Calculated properties

At the PBE level, HfZr2NbO8 (space group Pmm2) (+2.4% biaxial strain in the (001) plane) shows a cell length a of 3.686 Å, a b-axis lattice constant of 3.686 Å, a c lattice constant of 10.33 Å, a density of 6.883 g cm⁻³, a ⟨dNN⟩ of 2.090 Å and a smallest first-neighbour distance of oxygen of 2.071 Å.
At the r²SCAN+D3(BJ) level, Cu2ZnSnO4 (space group P4mm) (under 2 GPa) shows a cell length a of 3.808 Å, a c lattice constant of 7.112 Å, a density of 6.041 g cm⁻³, a ⟨dNN⟩ of 1.976 Å, a smallest first-neighbour distance of zinc of 1.983 Å and a longest Zn–X distance (X = first-shell neighbor) of 1.983 Å.
According to PBE, RbMoRuAs2 (space group I-4m2) (uniaxial strain ε = +0.8% along [110]) has a cell length a of 3.899 Å, a c lattice constant of 15.47 Å, a density of 6.106 g cm⁻³, a ⟨dNN⟩ of 2.741 Å, a smallest first-neighbour distance of rubidium of 3.537 Å and a longest Rb–X distance (X = first-shell neighbor) of 4.331 Å.
According to PBEsol, TaNbCN (space group R3m) has a cell length a of 3.125 Å, a c lattice constant of 15.37 Å, a density of 11.49 g cm⁻³, a ⟨dNN⟩ of 2.179 Å, a smallest first-neighbour distance of tantalum of 2.154 Å and a longest Ta–X distance (X = first-shell neighbor) of 2.243 Å.
At the PBE level, YInN2 (space group I4_1/amd) shows a cell length a of 4.886 Å, a c lattice constant of 9.368 Å, a density of 6.883 g cm⁻³ and a ⟨dNN⟩ of 2.329 Å.
At the PBEsol level, Pb2HfSnO6 (space group I4/m) shows a cell length a of 5.728 Å, a c lattice constant of 8.255 Å, a density of 9.902 g cm⁻³ and a ⟨dNN⟩ of 2.176 Å.
According to r²SCAN, LaPd2Ge2 (space group I4/mmm) has a cell length a of 4.385 Å, a c lattice constant of 10.12 Å, a density of 8.480 g cm⁻³, a ⟨dNN⟩ of 2.689 Å, a smallest first-neighbour distance of lanthanum of 3.345 Å and a longest La–X distance (X = first-shell neighbor) of 3.349 Å. In the lab, it shows a = 4.338, c = 10.063 Å (CeAl2Ga2 type).
At the PBE level, ordered Sc0.5In0.5N (space group P-3m1) (uniaxial strain ε = -1.2% along [0001]) shows a cell length a of 3.276 Å, a c lattice constant of 15.74 Å, a density of 6.396 g cm⁻³, a ⟨dNN⟩ of 2.292 Å, a smallest first-neighbour distance of nitrogen of 2.255 Å and a longest N–X distance (X = first-shell neighbor) of 2.333 Å.
At the PBEsol level, ordered PdTe0.5Se0.5 (space group P-6m2) (under 3 GPa) shows a cell length a of 4.237 Å, a c lattice constant of 17.34 Å, a density of 7.751 g cm⁻³, a ⟨dNN⟩ of 2.492 Å, a smallest first-neighbour distance of tellurium of 2.446 Å and a longest Te–X distance (X = first-shell neighbor) of 2.575 Å.
According to PBEsol, TiCoGe (space group P-62m) (+1.6% biaxial strain in the (0001) plane) has a cell length a of 6.185 Å, a c lattice constant of 3.647 Å, a density of 7.399 g cm⁻³, a ⟨dNN⟩ of 2.446 Å, a smallest first-neighbour distance of titanium of 2.592 Å and a longest Ti–X distance (X = first-shell neighbor) of 3.191 Å. Experiment gives unstrained TiCoGe (Fe2P type, hexagonal, P-62m) a = 6.222, c = 3.727 Å (X-ray diffraction).
According to r²SCAN, Ti2NbGe6 (space group C222) (biaxially strained by -3% in the (010) plane) has a cell length a of 4.794 Å, a b-axis lattice constant of 8.664 Å, a c lattice constant of 6.567 Å, a density of 7.602 g cm⁻³, a ⟨dNN⟩ of 2.601 Å and a smallest first-neighbour distance of germanium of 2.596 Å.
At the PBE level, Ti6Co7Ga16 (space group Fm-3m) shows a cell length a of 11.82 Å.
According to PBEsol, ordered Sc0.6Al0.4N (space group R-3m) has a cell length a of 3.060 Å, a c lattice constant of 37.16 Å, a density of 4.279 g cm⁻³, a ⟨dNN⟩ of 2.138 Å, a smallest first-neighbour distance of aluminum of 2.095 Å and a longest Al–X distance (X = first-shell neighbor) of 2.096 Å.
According to LDA, wurtzite AlAs (biaxially strained by -1.5% in the (0001) plane) has a cell length a of 3.922 Å, a c lattice constant of 6.598 Å, a density of 3.850 g cm⁻³, a ⟨dNN⟩ of 2.420 Å, a smallest first-neighbour distance of arsenic of 2.420 Å and a longest As–X distance (X = first-shell neighbor) of 2.446 Å. As measured, unstrained AlAs (F-43m) has a density of 3.729 g/cm³ (300 K).
At the PBE+U level, Gd12Mn6Sn (space group Im-3) shows a cell length a of 9.938 Å.
According to r²SCAN+rVV10, B2NP (space group P-6m2) has a cell length a of 2.910 Å, a c lattice constant of 6.788 Å, a density of 2.222 g cm⁻³ and a ⟨dNN⟩ of 1.680 Å.